Calculations on an isolated sheet of Ta2W3S8Se2 [Cm, monoclinic] (2 ML) with r2SCAN+D3(BJ) yield a cleavage energy Ecl of 0.48 J/m^2.
Calculations on Na2Ge2BiSbTe6 [Cm, monoclinic] with PBEsol yield a formation energy of -0.34 eV atom⁻¹.
Calculations on the (100) surface of LaPtGa3 [I4mm] (8.7 Å film) with rev-vdW-DF2 yield an electron work function of 4.09 eV.
With HSE06, we obtain for a (100) slab of Mg2Zn2Al (~13 Å thick, indexed on the ordered crystal's axes, outermost Mg replaced by In) a density of states within about 0.2 eV of the Fermi energy of 0.347 states/eV per atom.